Calculated properties

formula	theory	result
*RuF₅ → *RuF₄ + *F over Ru(0001)	rev-vdW-DF2	breaking Ru-F bond distance at the TS 2.68 angstrom; magnitude of the imaginary frequency at the transition state in the rigid-slab approximation 129 cm⁻¹; q_ads(TS), net Bader charge -1.57 e; ZPE(TS) − ZPE(reactant state) -0.03 eV
step in which adsorbed Al(C₂H₅)₂ and adsorbed RuF₅ react to give adsorbed Al(C₂H₅)₂F and adsorbed RuF₄ on Al-terminated RuAl(100)	rev-vdW-DF2	breaking Ru-F bond distance at the TS 2.75 angstrom; dTS(Al-F), forming bond 3.83 angstrom; magnitude of the imaginary frequency at the transition state in the rigid-slab approximation 193 cm⁻¹; q_ads(TS), net Bader charge -3.01 e; ZPE(TS) − ZPE(reactant state) -0.04 eV